{"compound": "amorphous InGaZnO4", "system": "Zn atom (bonded to 5 O; to 4 O without the defect; 2.41 Å from the defect) at interstitial H (charge -1; as a hydroxyl; nearest metals Zn at 2.2 Å, Zn at 2.4 Å, In at 2.8 Å, Ga at 2.9 Å and Zn at 3.1 Å)", "method": "LAK on r²SCAN geometries", "remark": "such values missed their lab check; a learned potential made the glass; metals trap two of the electrons, and in HSE06 such forms are almost never as stable as charge +1; includes a lasting rearrangement of the glass", "nuclear quadrupole coupling constant C_Q of ⁶⁷Zn [MHz]": 44.0}
{"compound": "amorphous In-Ga-Zn-O (In:Ga:Zn = 1:3:2)", "system": "Zn atom (bonded to 5 O; 2.40 Å from the defect) at interstitial H (charge +1; as a hydroxyl; nearest metals Zn at 2.4 Å, In at 2.5 Å, In at 2.8 Å, Ga at 2.9 Å and Zn at 2.9 Å)", "method": "LAK on r²SCAN geometries", "remark": "such values missed their lab check; a learned potential made the glass", "nuclear quadrupole coupling constant C_Q of ⁶⁷Zn [MHz]": -23.6}
{"compound": "amorphous In-Ga-Zn-O (In:Ga:Zn = 1:1:2)", "system": "Zn atom (bonded to 4 O; 3.00 Å from the defect) at an O vacancy holding two H (charge 0; as two H on metals; the missing O was bonded to 1 In and 3 Zn; nearest metals Zn at 1.8 Å, In at 2.1 Å, Zn at 2.1 Å, Zn at 2.6 Å and Zn at 3.5 Å)", "method": "HSE06 on r²SCAN geometries", "remark": "such values missed their lab check; a learned potential made the glass", "nuclear quadrupole coupling constant C_Q of ⁶⁷Zn [MHz]": 25.2}
{"compound": "amorphous In-Ga-Zn-O (In:Ga:Zn = 1:3:6)", "system": "Zn atom (bonded to 3 O and 1 H; to 4 O without the defect; 1.78 Å from the defect) at an O vacancy holding two H (charge 0; as two H on metals; the missing O was bonded to 1 In, 1 Ga and 2 Zn; nearest metals Ga at 1.8 Å, Zn at 1.8 Å, Zn at 2.5 Å, In at 2.9 Å and Zn at 3.5 Å)", "method": "r²SCAN", "remark": "such values missed their lab check; a learned potential made the glass; includes a lasting rearrangement of the glass", "nuclear quadrupole coupling constant C_Q of ⁶⁷Zn [MHz]": 25.4, "quadrupolar asymmetry parameter η_Q": 0.46}
{"compound": "amorphous In-Ga-Zn-O (In:Ga:Zn = 5:1:6)", "system": "Zn atom (bonded to 4 O; 3.86 Å from the defect) at an O vacancy (charge +2; the missing O was bonded to 3 In and 1 Zn; nearest metals In at 2.4 Å, In at 2.5 Å, Zn at 2.7 Å, In at 2.9 Å and Zn at 3.1 Å)", "method": "LAK on r²SCAN geometries", "remark": "such values missed their lab check; a learned potential made the glass", "nuclear quadrupole coupling constant C_Q of ⁶⁷Zn [MHz]": -13.2}
{"compound": "amorphous In-Ga-Zn-O (In:Ga:Zn = 3:1:2)", "system": "Zn atom (bonded to 4 O; 2.42 Å from the defect) at an O vacancy (charge +2; the missing O was bonded to 1 In, 1 Ga and 2 Zn; nearest metals Ga at 1.9 Å, In at 2.4 Å, Zn at 2.4 Å, Zn at 2.9 Å and Zn at 3.0 Å)", "method": "HSE06 on r²SCAN geometries", "remark": "such values missed their lab check; a learned potential made the glass; includes a lasting rearrangement of the glass; the sign means little, as η is near 1", "nuclear quadrupole coupling constant C_Q of ⁶⁷Zn [MHz]": -28.1}
{"compound": "a-GaZnO (Ga:Zn = 1:2)", "system": "Zn atom (bonded to 4 O at 1.88 to 1.99 Å), melt-quench model no. 2, without defects", "method": "HSE06 on r²SCAN geometries", "remark": "such values missed their lab check; a learned potential made the glass", "nuclear quadrupole coupling constant C_Q of ⁶⁷Zn [MHz]": 27.4}
{"compound": "amorphous In-Ga-Zn-O (In:Ga:Zn = 4:1:1)", "system": "Zn atom (bonded to 5 O at 1.97 to 2.28 Å), melt-quench model no. 3, without defects", "method": "LAK on r²SCAN geometries", "remark": "such values missed their lab check; a learned potential made the glass", "nuclear quadrupole coupling constant C_Q of ⁶⁷Zn [MHz]": 32.9}
{"compound": "amorphous In-Ga-Zn-O (In:Ga:Zn = 2:2:1)", "system": "Zn atom (neighbours O at 1.94, 1.97, 2.00 and 2.00 Å; nearest metal Ga at 3.05 Å; 2.59 Å from the defect) at interstitial H (charge +1; as a hydroxyl; nearest metals Zn at 2.4 Å, In at 2.4 Å, Zn at 2.6 Å, Ga at 2.7 Å and Zn at 2.9 Å)", "method": "LAK on r²SCAN geometries", "remark": "such values missed their lab check; a learned potential made the glass", "nuclear quadrupole coupling constant C_Q of ⁶⁷Zn [MHz]": 25.7, "quadrupolar asymmetry parameter η_Q": 0.50}
{"compound": "amorphous In-Ga-Zn-O (In:Ga:Zn = 2:1:1)", "system": "Zn atom (bonded to 4 O; 3.72 Å from the defect) at an O vacancy (charge +2; the missing O was bonded to 2 In and 1 Ga; nearest metals In at 2.2 Å, Ga at 2.7 Å, Zn at 2.7 Å, In at 2.7 Å and Zn at 3.0 Å)", "method": "LAK on r²SCAN geometries", "remark": "such values missed their lab check; a learned potential made the glass", "nuclear quadrupole coupling constant C_Q of ⁶⁷Zn [MHz]": 19.6}
{"compound": "amorphous In-Ga-Zn-O (In:Ga:Zn = 5:1:3)", "system": "Zn atom (bonded to 4 O; 3.78 Å from the defect) at an O vacancy holding two H (charge 0; as two H on metals; the missing O was bonded to 2 In and 1 Zn; nearest metals In at 2.1 Å, In at 2.1 Å, Zn at 2.2 Å, In at 3.2 Å and Zn at 3.2 Å)", "method": "r²SCAN", "remark": "such values missed their lab check; a learned potential made the glass; the sign means little, as η is near 1", "nuclear quadrupole coupling constant C_Q of ⁶⁷Zn [MHz]": 14.4, "quadrupolar asymmetry parameter η_Q": 0.93}
{"compound": "amorphous In-Ga-Zn-O (In:Ga:Zn = 4:2:3)", "system": "Zn atom (bonded to 4 O; to 5 O without the defect; 2.35 Å from the defect) at an O vacancy holding one H (charge +1; as H on metal; the missing O was bonded to 1 In, 1 Ga and 1 Zn; nearest metals Ga at 1.9 Å, Zn at 2.3 Å, In at 2.6 Å, Zn at 3.0 Å and In at 3.5 Å)", "method": "r²SCAN", "remark": "such values missed their lab check; a learned potential made the glass", "nuclear quadrupole coupling constant C_Q of ⁶⁷Zn [MHz]": 49.1, "quadrupolar asymmetry parameter η_Q": 0.09}